{"formula": "CsCl-type ZnAg", "xc": "vdW-DF2", "remark": "doubtful", "density of states within about 0.4 eV of the Fermi level [states/eV per atom]": 0.229}
{"formula": "orthorhombic YbSi", "sg": "Cmcm", "case": "neutral vacancy on the Yb sublattice, 32-atom simulation cell", "xc": "DFT (r2SCAN)", "density of states within about 0.4 eV of the Fermi level [states/eV per atom]": 0.270}
{"formula": "rock-salt tantalum carbide", "sg": "Fm3̄m", "case": "Cl on the C site, 1 of 16 replaced", "xc": "DFT (r2SCAN)", "density of states within about 0.4 eV of the Fermi level [states/eV per atom]": 0.282}
{"formula": "Zr2Ti3N5", "sg": "C2/m", "case": "neutral Ti-on-Zr antisite, 30-atom cell", "xc": "DFT (r2SCAN)", "density of states within about 0.4 eV of the Fermi level [states/eV per atom]": 0.408}
{"formula": "WSn3S8", "sg": "R-3m", "case": "neutral S vacancy (next to 3 Sn), 24-atom cell", "xc": "PW91", "remark": "doubtful: the average over energy may be far from the value at the Fermi level itself, and can even change the other way", "density of states within about 0.4 eV of the Fermi level [states/eV per atom]": 0.072}
{"formula": "AgCuAl2", "sg": "P-6m2", "case": "In substituting for Ag, 11.1% In", "xc": "DFT-PBEsol", "density of states within about 0.4 eV of the Fermi level [states/eV per atom]": 0.322}
{"formula": "tetragonal IrRuO₄", "sg": "P4̄2₁m", "xc": "DFT-PBEsol", "density of states within about 0.4 eV of the Fermi level [states/eV per atom]": 0.490}
{"formula": "monoclinic TiHfN₂", "sg": "C2", "case": "Bi on the Hf site (site 3 of 3), x_Bi = 16.7%", "xc": "DFT-PBE", "density of states within about 0.4 eV of the Fermi level [states/eV per atom]": 0.411}
{"formula": "rhombohedral ZrHf₃C₃N", "sg": "R3m", "case": "Cl on the C site (site 3 of 3), 1 of 12 replaced", "xc": "AM05", "density of states within about 0.4 eV of the Fermi level [states/eV per atom]": 0.232}
{"formula": "trigonal Al₃Cu₂", "sg": "P3̄m1", "case": "neutral C interstitial, 30-atom simulation cell", "xc": "DFT-PBE", "density of states within about 0.4 eV of the Fermi level [states/eV per atom]": 0.292}
{"formula": "cubic SnTa₆Si", "sg": "Pm3̄", "xc": "DFT-PBEsol", "density of states within about 0.4 eV of the Fermi level [states/eV per atom]": 0.968}
{"formula": "Ni3IrSi4", "sg": "Pm", "case": "neutral Ir-on-Ni antisite (site 3 of 3), 32-atom cell", "xc": "DFT-PBEsol", "density of states within about 0.4 eV of the Fermi level [states/eV per atom]": 0.268}
{"formula": "Ge3C2S2", "sg": "P3", "xc": "DFT (r2SCAN)", "density of states within about 0.4 eV of the Fermi level [states/eV per atom]": 0.142}
{"formula": "GaIn₂Se₄", "case": "nanosheet", "xc": "DFT-PBEsol", "density of states within about 0.4 eV of the Fermi level [states/eV per atom]": 0.364}
{"formula": "Sn₂GeTeSe₅", "case": "nanosheet", "xc": "DFT (LDA)", "density of states within about 0.4 eV of the Fermi level [states/eV per atom]": 0.229, "energy of mixing from Sn2GeSe6 and Sn2GeTe6 as such sheets [meV/atom]": 11.77}
{"formula": "Fe2CoPt", "sg": "Pmm2", "case": "Ag substituting for Pt (next to 3 Co, 8 Fe and 3 Pt), 1 in 6", "xc": "vdW-DF-cx", "density of states within about 0.4 eV of the Fermi level [states/eV per atom]": 0.751, "spin polarisation near the Fermi level [%]": -51.29, "net spin moment of the cell [μB]": 45.82, "largest spin moment on one atom [μB]": 2.822}
{"formula": "orthorhombic Fe₂LuB₂C", "sg": "Fmmm", "xc": "DFT (LDA)", "density of states within about 0.4 eV of the Fermi level [states/eV per atom]": 0.585, "spin polarisation near the Fermi level [%]": -45.47, "largest spin moment on one atom [μB]": 1.458}
{"formula": "hexagonal Hg₂La", "sg": "P6/mmm", "case": "neutral Hg-on-La antisite, 36-atom simulation cell", "xc": "DFT-PBEsol", "density of states within about 0.4 eV of the Fermi level [states/eV per atom]": 0.677}
{"formula": "monoclinic CrWB₈", "sg": "C2/m", "case": "C on the B site (site 2 of 4), x_C = 12.5%", "xc": "DFT (LDA)", "density of states within about 0.4 eV of the Fermi level [states/eV per atom]": 0.197}
{"formula": "bcc Fe", "sg": "Im-3m", "case": "Li substituting for Fe, 12.5% Li", "xc": "MS2", "remark": "doubtful: the average over energy may be far from the value at the Fermi level itself, and can even change the other way", "density of states within about 0.4 eV of the Fermi level [states/eV per atom]": 0.695, "spin polarisation near the Fermi level [%]": 19.92}
{"formula": "epsilon-SnCu₃", "sg": "Pmmn", "case": "Bi on the Sn site, x_Bi = 25%", "xc": "DFT (r2SCAN)", "density of states within about 0.4 eV of the Fermi level [states/eV per atom]": 0.241}
{"formula": "trigonal Al₆CuPt₂", "sg": "P3̄m1", "xc": "DFT (LDA)", "density of states within about 0.4 eV of the Fermi level [states/eV per atom]": 0.345}
{"formula": "tetragonal CdZnO₂", "sg": "P4/mmm", "xc": "PBE+D3(BJ)", "remark": "doubtful", "density of states within about 0.4 eV of the Fermi level [states/eV per atom]": 0.044}
{"formula": "trigonal niobium disilicide (NbSi₂)", "sg": "P3₁12", "case": "Ge on the Si site, 1 of 18 replaced", "xc": "DFT (LDA)", "density of states within about 0.4 eV of the Fermi level [states/eV per atom]": 0.328}
{"formula": "monoclinic silicon carbide (SiC)", "sg": "C2", "xc": "DFT-PBEsol", "density of states within about 0.4 eV of the Fermi level [states/eV per atom]": 0.196}
{"formula": "hexagonal Ti₂ZrC", "sg": "P6₃/mmc", "case": "P on the C site, x_P = 12.5%", "xc": "DFT-PBEsol", "density of states within about 0.4 eV of the Fermi level [states/eV per atom]": 0.889}
{"formula": "Mn", "sg": "Fm-3m", "xc": "DFT-PBE", "remark": "doubtful", "density of states within about 0.4 eV of the Fermi level [states/eV per atom]": 1.493}
{"formula": "tetragonal BiMgLi₂", "sg": "P4/mmm", "case": "Sb on the Bi site, 1 of 8 replaced", "xc": "RPBE", "remark": "doubtful", "density of states within about 0.4 eV of the Fermi level [states/eV per atom]": 0.249}
{"formula": "cubic Ga₄Sb₃P", "sg": "P4̄3m", "case": "Te on the Sb site, x_Te = 16.7%", "xc": "SCAN", "remark": "doubtful", "density of states within about 0.4 eV of the Fermi level [states/eV per atom]": 0.196}
{"formula": "AlB2-type tantalum diboride", "case": "P on the B site, doped with 6.25% phosphorus and biaxially strained by +0.75% in the (0001) plane", "xc": "DFT (LDA)", "density of states within about 0.4 eV of the Fermi level [states/eV per atom]": 0.365}
{"formula": "rhombohedral Zr₃HfN₄", "sg": "R3̄m", "case": "neutral vacancy on the Hf sublattice, 32-atom simulation cell", "xc": "DFT-PBEsol", "density of states within about 0.4 eV of the Fermi level [states/eV per atom]": 0.284}
{"formula": "RhMnS4", "sg": "P21/c", "xc": "DFT-PBEsol", "remark": "doubtful", "density of states within about 0.4 eV of the Fermi level [states/eV per atom]": 0.177}